compound	space group	case	functional	remark	result	experiment
WZ InAs(11-20)	-	-	r2SCAN+rVV10	-	surface energy 0.63 J/m^2	InAs (F-43m): surface energy 0.43 J/m² (single crystal, (110) face, indentation)
AgCu8B8C31N32	Cm	-	r2SCANh	the magnetic order is undecided	magnetization M 0.01 μ_B/atom	-
AgHgSbSe₂	P2₁/m	-	HSE06	-	calculated bandgap energy 0.42 eV	-
HfZr₂O(210)	Pnna	-	r2SCAN+rVV10	-	work function 3.82 eV	-
LaPd₂As	Pnma	-	r²SCAN	-	ΔHf -1.01 eV atom⁻¹	-
In7V8SbO28	C2	-	r2SCAN+U	-	compression modulus 118 GPa	-
ZrSnO₄	P2/c	-	DD-r2SCANH with spin-orbit coupling	-	calculated bandgap energy 6.27 eV	-
trirutile MgTa₂O₆	-	ion: O, by: vacancy, directions: 3	a learned potential (on structures that it relaxed and DFT didn't)	-	O vacancy migration barrier for 3D diffusion (machine-learning potential) 1.48 eV	-